[r²SCAN on r²SCAN+rVV10 geometries] isolated slab with 6 metal-atom layers built from bulk P42/nmc Hf0.5Zr0.5O2 in the (101) orientation, indexed with a 3.6 × 3.6 × 5.2 Å unit cell, Hf and Zr alternating plane by plane, unpassivated faces, 2 Sm at Hf sites plus 1 vacant O site per 45 Å² cell, dopants in the outermost cation layer (remark: not checked against measurements; the doped film is only metastable): solution energy (taking up bixbyite Sm2O3 and giving off monoclinic HfO2) = -1.027 eV per Sm, change on doping in the vacuum-level step (face near the dopants minus far face) = -0.20 eV